## monoclinic hafnium dioxide (P21/c, #14), V_O–In_Hf pair, charge -3, on the O site with 3 Hf at 2.04 to 2.14 Å, atom: O with 2 Hf at 2.02 to 2.08 Å and 1 In at 2.14 Å, 2.1 Å from the defect
HSE06 ΔSCF on r²SCAN geometries results
remark: such values missed their lab check
O 1s binding energy shift with respect to the corresponding site in the pristine bulk: -1.02 eV
O 1s binding energy minus its site-averaged value in the defect-free lattice: -1.28 eV

## amorphous In-Ga oxide (In:Ga = 1:2), O atom (neighbours Ga at 1.82 Å (which has 3 O), Ga at 1.89 Å (5 O), In at 2.10 Å (6 O); 2.7 Å from the defect) at an O vacancy (charge 0; the missing O was bonded to 3 Ga; nearest metals Ga at 1.4 Å, Ga at 1.6 Å, Ga at 2.3 Å, In at 3.2 Å and In at 3.7 Å)
HSE06 ΔSCF on r²SCAN geometries results
remark: not checked against measurements; a learned potential made the glass; includes a lasting rearrangement of the glass
O 1s BE shift vs. mean O BE of the defect-free film: -0.92 eV